Computed values

r2SCAN+rVV10 predicts that H2ILa (R-3m) has a V/N of 20.8 A^3/atom. r2SCAN+D3(BJ) predicts that AuClS2 (C2221) has a formation energy from the elements of -0.25 eV/atom. LDA predicts that BiTi7 (I4/mmm) (ε_biax = +3% in the (110) plane) (remark: doubtful: the average over energy may be far from the value at the Fermi level itself, and can even change the other way) has a density of electronic states g(E) within roughly 0.2 eV on either side of the Fermi level of 1.432 states/eV per atom. r2SCAN gives K2NiF4-type O4Sr2V (ε_biax = -0.5% in the (100) plane) a magnetic moment per atom of 0.14 Bohr magnetons per atom.